[PBEsol+DMFT] LiCo₂SbSe₄ (I4̄2m), -0.5% (001) biaxial strain: largest persistent d-electron local moment in the paramagnet = 1.226 μ_B, largest instantaneous d-shell magnetic moment = 1.771 μ_B, quasiparticle mass renormalization = 2.876
[PBEsol+DMFT] La₂Ni₂Au (Cmmm): largest persistent d-electron local moment in the paramagnet = 0.083 μ_B, largest instantaneous d-shell magnetic moment = 1.001 μ_B, quasiparticle mass renormalization = 1.179
[PBEsol+DMFT] Pt3Mn4 (R3), at 20 GPa (remark: not the ground state): largest persistent d-electron local moment in the paramagnet = 1.208 μ_B, largest instantaneous d-shell magnetic moment = 2.390 μ_B, quasiparticle mass renormalization = 2.451
[PBEsol+DMFT] Sr2La2NiW2O12 (R-3m): largest persistent d-electron local moment in the paramagnet = 1.820 μ_B, largest instantaneous d-shell magnetic moment = 1.876 μ_B
[PBEsol+DMFT] ScRhIn5 (P4/mmm), -0.5% uniaxial strain along [100]: largest persistent d-electron local moment in the paramagnet = 0.013 μ_B, largest instantaneous d-shell magnetic moment = 1.113 μ_B, quasiparticle mass renormalization = 1.019
[PBEsol+DMFT] BeHgCuSe₃ (Imm2): largest persistent d-electron local moment in the paramagnet = 0.020 μ_B, largest instantaneous d-shell magnetic moment = 0.411 μ_B, quasiparticle mass renormalization = 1.009
[PBEsol+DMFT] MoTlOF₂ (P4/mmm), chemically ordered, Pmmm: largest persistent d-electron local moment in the paramagnet = 1.612 μ_B, largest instantaneous d-shell magnetic moment = 2.109 μ_B, quasiparticle mass renormalization = 3.522
[PBEsol+DMFT] FeZn7 (Fm-3m): largest persistent d-electron local moment in the paramagnet = 1.198 μ_B, largest instantaneous d-shell magnetic moment = 1.965 μ_B, quasiparticle mass renormalization = 2.282
[PBEsol+DMFT] Mn₄FePtNi₄ (P4/m): largest persistent d-electron local moment in the paramagnet = 3.603 μ_B, largest instantaneous d-shell magnetic moment = 3.748 μ_B
[PBEsol+DMFT] CoAuAl (F4̄3m) (remark: not the ground state): largest persistent d-electron local moment in the paramagnet = 1.297 μ_B, largest instantaneous d-shell magnetic moment = 1.741 μ_B, quasiparticle mass renormalization = 3.488
[PBEsol+DMFT] MoZn₇ (Fm3̄m): largest persistent d-electron local moment in the paramagnet = 0.193 μ_B, largest instantaneous d-shell magnetic moment = 1.733 μ_B, quasiparticle mass renormalization = 1.111
[PBEsol+DMFT] TiTaSTe₃ (P3m1): largest persistent d-electron local moment in the paramagnet = 0.108 μ_B, largest instantaneous d-shell magnetic moment = 1.565 μ_B, quasiparticle mass renormalization = 1.053
[PBEsol+DMFT] 1T-palladium diselenide: largest persistent d-electron local moment in the paramagnet = 0.025 μ_B, largest instantaneous d-shell magnetic moment = 0.960 μ_B, quasiparticle mass renormalization = 1.034
[PBEsol+DMFT] La₂Pd₂Au₃ (C2/m): largest persistent d-electron local moment in the paramagnet = 0.006 μ_B, largest instantaneous d-shell magnetic moment = 0.691 μ_B, quasiparticle mass renormalization = 1.005
[PBEsol+DMFT] Pt₅Ni₄Co (P4/mmm), +1.8% shear, axes [110] and [001]: largest persistent d-electron local moment in the paramagnet = 1.220 μ_B, largest instantaneous d-shell magnetic moment = 1.772 μ_B, quasiparticle mass renormalization = 1.916
[PBEsol+DMFT] Hf₄TiSSe₉ (P3m1): largest persistent d-electron local moment in the paramagnet = 0.059 μ_B, largest instantaneous d-shell magnetic moment = 1.423 μ_B